Experimentally, InP (F-43m) has an ionisation energy of 5.85 eV. WC gives the (001) surface of InP in P42/mnm (14.6 Å film) an ionization potential of 5.1 eV.

GGA-PBEsol gives the (1 0 0) surface of tetragonal Cs2GeF2Cl4 in I4/mmm, #139 (3.5 Å film) an ionization potential of 6.5 eV.

HSE gives a two-dimensional (2D) nanosheet of monoclinic SnGeSTe in Pm, #6 (2 layers) (remark: doubtful) an ionization potential of 5.1 eV.

r²SCAN predicts that the (1 0 0) surface of tetragonal barium vanadium nickel phosphide (BaVNiP2) in I-4m2, #119 (3.9 Å film) has an ionization potential of 4.0 eV.

MGGAC predicts that strontium on the calcium site in a sheet of CaHI (12.5% Sr) has an ionization potential of 7.2 eV.

r2SCAN+rVV10 gives the (0 1 0) surface of monoclinic silver manganese oxide (AgMnO4) in P21/c, #14 (4.2 Å film) an ionization potential of 6.9 eV.

r2SCAN+D3(BJ) predicts that a two-dimensional (2D) nanosheet of triclinic As2OS2 in P1, #1 (2 layers) has an ionization potential of 5.8 eV.

DFT-LDA predicts that a two-dimensional (2D) nanosheet of monoclinic ZrTeSe4 in P2/m, #10 (1 layer) has an ionization potential of 5.9 eV.

HSEsol+SOC gives the (1 0 0) surface of tetragonal K4OBr2 in I4/mmm, #139 (10.2 Å film) an ionization potential of 3.6 eV.

r²SCAN predicts that the (001) surface of Pb5Sn2S7 in P-1 (9.2 Å film) has an ionization potential of 4.8 eV.

GGA-PBEsol gives a film with its surfaces parallel to the (110) planes of magnesium scandium manganese sulfide (Mg2Sc2MnS6) (about 10 Å thick (on the ordered crystal's own axes), with O for the outermost S) an ionization potential of 3.8 eV.

r2SCAN+D3(BJ)-ATM gives a sheet of GeAs2 in Pbam (1 layer) an ionization potential of 5.4 eV.

r2SCAN+D3(BJ) predicts that a two-dimensional (2D) nanosheet of monoclinic Pt4VS3Se7 in Cm, #8 (2 layers) (remark: doubtful) has an ionization potential of 5.2 eV.

HSE12 predicts that a film with its surfaces parallel to the (010) planes of rubidium cobalt oxide (RbCo3O6) (about 13 Å thick (on the ordered crystal's own axes), with Rh for the outermost Co) has an ionization potential of 4.8 eV.

SCAN+rVV10 gives the (0 1 0) surface of monoclinic calcium lead tin oxide (Ca2PbSnO6) in P21/c, #14 (11.6 Å film) an ionization potential of 6.5 eV.

GGA-PBEsol predicts that a two-dimensional (2D) nanosheet of rhombohedral ZrSHCl in R3m, #160 (1 layer) (remark: doubtful) has an ionization potential of 6.7 eV.